First-principles data

RPBE run on interfacial C at coincident Cu(111)/W(110), one solute per 1.11 nm² of interface, lattice-matched at 10:8 surface cells with a 5.3° twist, mismatch strain of -0.3% and -2.3% taken up by W (remark: the same calculation in r2SCAN missed its lab check; an idealized interface, with no sites tried inside the W; the conductor would break within itself first) finished: Rice-Wang change in the work of separation per solute atom (negative if embrittling) (solute on the Cu fracture surface) = 1.72 eV
PBEsol run on In substituting for Cu at the Σ5 (310)[001] symmetric tilt grain boundary in θ-CuAl2, one solute atom per 0.91 nm² (remark: not checked against measurements) finished: Rice-Wang change in the work of separation per solute atom (negative if embrittling) (solute at its most stable site on either fracture surface) = -1.96 eV
r²SCAN run on B interstitial at the coincidence-site-lattice interface between Al3Sc(111) and N-terminated TaN(0001) with the WC structure, interfacial solute density of one atom per 0.87 nm², 1:4 surface cells in coincidence at 0°, TaN side strained by -1.6% and -1.6% (remark: this method missed its lab check; an idealized interface, with no sites tried inside the TaN; the conductor would break within itself first; the fracture surfaces are metastable) finished: Rice-Wang change in the work of separation per solute atom (negative if embrittling) (solute on the Al3Sc fracture surface) = -1.07 eV, change in the work of separation per area (solute on the Al3Sc fracture surface) = -0.20 J/m²
RPBE run on In at the (20-21)[1-210] symmetric tilt grain boundary of hcp Ru, solute concentration at the boundary of 1 atom/0.72 nm² (remark: only its sign in r2SCAN was checked against measurements) finished: Rice-Wang change in the work of separation per solute atom (negative if embrittling) (solute at its most stable site on either fracture surface) = -1.49 eV
rev-vdW-DF2 run on substitutional Mo on the Co site at the coincidence-site-lattice interface between Si-terminated CoSi2(111) and bilayer graphene, one solute atom in 1.10 nm², cells matched 3:7 at the surfaces, in-plane twist 10.9°, graphene strains 0.1% and 0.1% (remark: the same calculation in r2SCAN missed its lab check; an idealized interface, with no sites tried inside the graphene; a lower, rearranged form isn't counted) finished: Rice-Wang change in the work of separation per solute atom (negative if embrittling) (solute on the CoSi2 fracture surface) = -0.01 eV
r²SCAN run on interfacial Co at coincident Cu(111)/Mo(110), one solute per 1.11 nm² of interface, lattice-matched at 10:8 surface cells with a 5.3° twist, mismatch strain of 0.3% and -1.7% taken up by Mo (remark: this method missed its lab check; an idealized interface, with no sites tried inside the Mo; the conductor would break within itself first) finished: Rice-Wang change in the work of separation per solute atom (negative if embrittling) (solute on the Mo fracture surface) = 0.40 eV, change in the work of separation per area (solute on the Mo fracture surface) = 0.06 J/m²
PBEsol run on Mn substituting for Ni at the Σ11 (113)[1-10] symmetric tilt grain boundary in fluorite NiSi2, one solute atom per 0.72 nm² (remark: not checked against measurements; the cut leaves faces that lie above the crystal's plain ones) finished: Rice-Wang change in the work of separation per solute atom (negative if embrittling) (solute left where the cleavage finds it) = 1.17 eV
PBEsol run on Zn at the Mo(110)/β-Si3N4(0001) coincidence interface, interfacial solute density of one atom per 1.05 nm², 15:2 surface cells in coincidence at 19.5°, Si3N4 side strained by 3.6% and 1.5% (remark: the same calculation in r2SCAN missed its lab check; an idealized interface, with no sites tried inside the Si3N4; the fracture surfaces are metastable) finished: Rice-Wang change in the work of separation per solute atom (negative if embrittling) (solute on the Mo fracture surface) = -0.31 eV
PBEsol run on C on the Si site at the tetragonal MoSi2(110)‖bcc Ta(110) coincidence interface, one solute per 1.06 nm² of interface, lattice-matched at 3:7 surface cells with a 24.7° twist, mismatch strain of 1.4% and -3.1% taken up by Ta (remark: the same calculation in r2SCAN missed its lab check; an idealized interface, with no sites tried inside the Ta; the conductor would break within itself first) finished: Rice-Wang change in the work of separation per solute atom (negative if embrittling) (solute on the MoSi2 fracture surface) = 0.30 eV
r²SCAN run on C54 TiSi2(001)/3C-SiC(111) (Si-terminated) coincidence interface with Ru at a substitutional Si site, one solute atom per 0.59 nm², matched at 3:7 surface cells, rotated by 10.7°, SiC strained by 1.6% and 1%, with a the shortest axis and c the longest (remark: this method missed its lab check; an idealized interface, with no sites tried inside the SiC; may depend strongly on the coverage) finished: Rice-Wang change in the work of separation per solute atom (negative if embrittling) (solute on the TiSi2 fracture surface) = 0.97 eV, change in the work of separation per area (solute on the TiSi2 fracture surface) = 0.26 J/m²
RPBE run on Cu substituting for Si at the coincidence interface of Si-terminated CoSi2(111) with Ti(0001), one solute atom per 0.86 nm², matched at 7:12 surface cells, rotated by 10.9°, Ti strained by -2.2% and -2.2% (remark: the same calculation in r2SCAN missed its lab check; an idealized interface, with no sites tried inside the Ti; the partner has distorted; the interface was relaxed in a higher electronic state; the conductor would break within itself first) finished: Rice-Wang change in the work of separation per solute atom (negative if embrittling) (solute on the CoSi2 fracture surface) = 0.04 eV
RPBE run on hydrogen interstitial at the Σ5 (310)[001] symmetric tilt GB in IrAl (CsCl structure type), solute concentration at the boundary of 1 atom/0.85 nm² (remark: not checked against measurements; on the faces it's nearly two separate defects) finished: Rice-Wang change in the work of separation per solute atom (negative if embrittling) (solute at its most stable site on either fracture surface) = -0.93 eV
PBEsol run on interfacial Ti in the Ir(111)/N-TaN(0001) coincidence interface (N-terminated TaN, WC structure type), interfacial solute density of one atom per 1.02 nm², 16:13 surface cells in coincidence at 13.9°, TaN side strained by 2.7% and 2.7% (remark: the same calculation in r2SCAN missed its lab check; an idealized interface, with no sites tried inside the TaN; the fracture surfaces are metastable) finished: Rice-Wang change in the work of separation per solute atom (negative if embrittling) (solute on the Ir fracture surface) = 0.27 eV
PBEsol run on solute Cr at the Mo(110)/bcc-Ta(110) CSL heterointerface, one solute per 0.63 nm² of interface, lattice-matched at 9:8 surface cells with a 19.5° twist, mismatch strain of 1.1% and 1.1% taken up by Ta (remark: the same calculation in r2SCAN missed its lab check; an idealized interface, with no sites tried inside the Ta; an atom of the conductor has entered the other material) finished: Rice-Wang change in the work of separation per solute atom (negative if embrittling) (solute on the Ta fracture surface) = 0.06 eV
PBEsol run on NiAl (CsCl prototype), Σ5 (210)[001] symmetric tilt GB, Co on Al site, solute concentration at the boundary of 1 atom/0.73 nm² (remark: not checked against measurements) finished: Rice-Wang change in the work of separation per solute atom (negative if embrittling) (solute left where the cleavage finds it) = 0.77 eV
r2SCAN+rVV10 run on interfacial P in the Mo(110)/two-layer graphene coincidence supercell, one solute atom in 1.12 nm², cells matched 16:22 at the surfaces, in-plane twist 6.2°, graphene strains -0.1% and -2.6% (remark: the same calculation in r2SCAN missed its lab check; an idealized interface, with no sites tried inside the graphene) finished: Rice-Wang change in the work of separation per solute atom (negative if embrittling) (solute on the graphene fracture surface) = 5.32 eV, change in the work of separation per area (solute on the graphene fracture surface) = 0.76 J/m²
RPBE run on Mo at the Cu(111)/3C-SiC(111) coincidence interface with Si-terminated SiC, interfacial solute density of one atom per 0.72 nm², 13:9 surface cells in coincidence at 13.9°, SiC side strained by -1.4% and -1.4% (remark: the same calculation in r2SCAN missed its lab check; an idealized interface, with no sites tried inside the SiC; the conductor would break within itself first; includes a transfer of charge that parted faces wouldn't have) finished: Rice-Wang change in the work of separation per solute atom (negative if embrittling) (solute on the SiC fracture surface) = 0.57 eV
r²SCAN run on interfacial Bi at coincident Mo(110)/Ru(0001), one solute per 1.05 nm² of interface, lattice-matched at 15:16 surface cells with a 24.7° twist, mismatch strain of 3% and 0.9% taken up by Ru (remark: this method missed its lab check; an idealized interface, with no sites tried inside the Ru) finished: Rice-Wang change in the work of separation per solute atom (negative if embrittling) (solute on the Ru fracture surface) = -3.28 eV, change in the work of separation per area (solute on the Ru fracture surface) = -0.50 J/m²
r²SCAN run on Ni replacing Sc at the Σ3 (112) symmetric tilt boundary about [1-10] in Cu3Au-type Al3Sc, solute concentration at the boundary of 1 atom/1.64 nm² (remark: not checked against measurements; the host has moments that may be an artifact; the cut leaves faces that lie above the crystal's plain ones) finished: Rice-Wang change in the work of separation per solute atom (negative if embrittling) (solute at its most stable site on either fracture surface) = -1.00 eV, change in the work of separation per area (solute at its most stable site on either fracture surface) = -0.10 J/m², free-surface segregation energy from a substitutional site in bulk Al3Sc (negative if bound) (solute at its most stable site on either fracture surface) = -2.12 eV
r²SCAN run on P_Ru substitutional defect at the Σ9 (221)[1-10] symmetric tilt GB in RuAl (CsCl type), solute concentration at the boundary of 1 atom/0.80 nm² (remark: not checked against measurements; the fracture surfaces are metastable) finished: Rice-Wang change in the work of separation per solute atom (negative if embrittling) (solute at its most stable site on either fracture surface) = -1.51 eV, change in the work of separation per area (solute at its most stable site on either fracture surface) = -0.30 J/m², free-surface segregation energy from a substitutional site in bulk RuAl (negative if bound) (solute at its most stable site on either fracture surface) = -3.39 eV
RPBE run on H at the Cu(111)/Al-terminated wurtzite AlN(0001) coincidence interface, interfacial solute density of one atom per 0.72 nm², 13:9 surface cells in coincidence at 13.9°, AlN side strained by -2.2% and -2.2% (remark: the same calculation in r2SCAN missed its lab check; an idealized interface, with no sites tried inside the AlN; the conductor would break within itself first) finished: Rice-Wang change in the work of separation per solute atom (negative if embrittling) (solute on the Cu fracture surface) = -0.30 eV
r²SCAN run on C substituting for Si at the coincidence interface of C54 TiSi2(001) with Ru(0001), one solute atom per 0.79 nm², matched at 1:3 surface cells, rotated by 29.9°, Ru strained by 2% and 1.4%, with a the shortest axis and c the longest (remark: this method missed its lab check; an idealized interface, with no sites tried inside the Ru; may depend strongly on the coverage; the conductor would break within itself first) finished: Rice-Wang change in the work of separation per solute atom (negative if embrittling) (solute on the TiSi2 fracture surface) = -1.77 eV, change in the work of separation per area (solute on the TiSi2 fracture surface) = -0.36 J/m²
RPBE run on Pt at the Σ19 (116)[1-10] symmetric tilt grain boundary in bcc Mo, one solute atom per 0.61 nm² (remark: only its sign in r2SCAN was checked against measurements) finished: Rice-Wang change in the work of separation per solute atom (negative if embrittling) (solute left where the cleavage finds it) = -0.28 eV
r²SCAN run on Si substituting for Ti at the Σ3 (112)[1-10] symmetric tilt grain boundary in rock-salt TiN, solute concentration at the boundary of 1 atom/0.88 nm² (remark: not checked against measurements) finished: Rice-Wang change in the work of separation per solute atom (negative if embrittling) (solute at its most stable site on either fracture surface) = -1.17 eV, change in the work of separation per area (solute at its most stable site on either fracture surface) = -0.21 J/m², free-surface segregation energy from a substitutional site in bulk TiN (negative if bound) (solute at its most stable site on either fracture surface) = -2.20 eV
RPBE run on Ta at the coincidence interface of Rh(111) with Ta-terminated WC-type TaN(0001), one solute atom per 1.00 nm², matched at 16:13 surface cells, rotated by 13.9°, TaN strained by 1.5% and 1.5% (remark: the same calculation in r2SCAN missed its lab check; an idealized interface, with no sites tried inside the TaN; the conductor would break within itself first) finished: Rice-Wang change in the work of separation per solute atom (negative if embrittling) (solute on the TaN fracture surface) = 3.03 eV
RPBE run on Al-on-Mo substitution at the tetragonal-MoSi2(110)/3C-SiC(111) coincidence interface, Si-terminated on the SiC side, interfacial solute density of one atom per 0.71 nm², 4:9 surface cells in coincidence at 0.1°, SiC side strained by -2% and -2.3% (remark: the same calculation in r2SCAN missed its lab check; an idealized interface, with no sites tried inside the SiC) finished: Rice-Wang change in the work of separation per solute atom (negative if embrittling) (solute on the MoSi2 fracture surface) = -0.81 eV
PBEsol run on interfacial Au in the Cu(111)/Ta-TaN(0001) coincidence interface (Ta-terminated TaN, WC structure type), interfacial solute density of one atom per 0.66 nm², 4:3 surface cells in coincidence at 30°, TaN side strained by -0.6% and -0.6% (remark: the same calculation in r2SCAN missed its lab check; an idealized interface, with no sites tried inside the TaN; the conductor would break within itself first) finished: Rice-Wang change in the work of separation per solute atom (negative if embrittling) (solute on the Cu fracture surface) = -0.51 eV
RPBE run on Ni-site Sn at the (011) twin boundary in NiSi (MnP structure type), solute concentration at the boundary of 1 atom/0.66 nm² (remark: not checked against measurements) finished: Rice-Wang change in the work of separation per solute atom (negative if embrittling) (solute at its most stable site on either fracture surface) = -2.71 eV
PBEsol run on zinc at the coincidence-lattice interface between the (111) face of Rh and the (001) face of TiN, interfacial solute density of one atom per 1.00 nm², 16:11 surface cells in coincidence at 4.3°, TiN side strained by 2.4% and -0.8% (remark: the same calculation in r2SCAN missed its lab check; an idealized interface, with no sites tried inside the TiN) finished: Rice-Wang change in the work of separation per solute atom (negative if embrittling) (solute on the TiN fracture surface) = 1.98 eV
PBEsol run on P replacing Si at the coincidence heterointerface of the tetragonal polymorph of WSi2, (110) face, and the N-terminated (111) face of TiN, interfacial solute density of one atom per 0.71 nm², 4:9 surface cells in coincidence at 0.2°, TiN side strained by 1.2% and 0.4% (remark: the same calculation in r2SCAN missed its lab check; an idealized interface, with no sites tried inside the TiN; the fracture surfaces are metastable) finished: Rice-Wang change in the work of separation per solute atom (negative if embrittling) (solute on the WSi2 fracture surface) = -0.93 eV
r²SCAN run on Ru substituting for Al at the coincidence interface of NiAl(110) with O-terminated α-quartz SiO2(0001), one solute atom per 1.74 nm², matched at 15:8 surface cells, rotated by 30°, SiO2 strained by 2.9% and 0.8% (remark: this method missed its lab check; an idealized interface, with no sites tried inside the SiO2; the partner has distorted; the conductor would break within itself first; the fracture surfaces are metastable; the bare oxygen-rich face may have a lower form) finished: Rice-Wang change in the work of separation per solute atom (negative if embrittling) (solute on the NiAl fracture surface) = -1.04 eV, change in the work of separation per area (solute on the NiAl fracture surface) = -0.10 J/m²
rev-vdW-DF2 run on substitutional Sb on a Si site at the C54 TiSi2(001)/bilayer graphene coincidence interface, one solute atom per 0.59 nm² of interface, 1:4 surface-cell coincidence, in-plane rotation of 0.1°, in-plane strains of -2.8% and -3.4% in the graphene, a the shortest and c the longest lattice vector (remark: the same calculation in r2SCAN missed its lab check; an idealized interface, with no sites tried inside the graphene; the fracture surfaces are metastable) finished: Rice-Wang change in the work of separation per solute atom (negative if embrittling) (solute on the graphene fracture surface) = 3.97 eV